DFT results

Task: estimate the rev-vdW-DF2 result for C in place of one Si atom 5.4 Å below the Si-terminated C49-TiSi2(021) surface (axes a < c < b) (remark: this method missed its lab check on pure metals; the real surface would probably be partly covered by its own adatoms).
Answer: substitution energy of C for Si (C referenced to gas-phase CH₄ minus 2 H₂, Si to solid Si) 2.89 eV

Q: What does r2SCAN on HSE06 geometries give for the Zn_Si defect in α-quartz silica (P3₂21, No. 154) (charge -1, spin 1/2, about C2 symmetry, nucleus: O with 1 Si at 1.59 Å and 1 Zn at 1.86 Å, with the most spin, mean of 4 alike) (remark: in a test radical the isotropic part was over 25% off the all-electron value)?
A: The isotropic ¹⁷O hyperfine constant A_iso is -21.8 MHz and the anisotropic ¹⁷O hyperfine coupling constant b (A∥ = a + 2b) is -29.9 MHz.

Task: estimate the PBE0-D3(BJ) on r2SCAN+rVV10 geometries result for the reaction Si-H + HF → Si-F + H2 of one molecule with one Si-H bond in hydrogenated amorphous Si network (H₁₂Si₁₀₈) in which 10% of the atoms are H (at one 1.5 Å bond picked for a low product, with the attacked Si bonded to 1 H and 3 Si, and the leaving H to 1 Si) (remark: barely checked against measurements; a learned potential made the glass; some cells of the glass have a lower form; probably about 0.2 eV too low, to judge by coupled cluster on molecules).
Answer: transition state energy ETS (referenced to the free gas and pristine glass) 1.31 eV

Task: estimate the PBE0-D3(BJ) result for gaseous YCp3(NMe3).
Answer: permanent dipole moment 3.97 D, HOMO level -5.34 eV, computed frontier orbital energy gap 4.92 eV, E_ZPVE 986.8 kJ mol⁻¹, molar entropy under standard conditions of pressure, 298 K 597 J/(mol K) and harmonic frequency of the strongest IR band 795 1/cm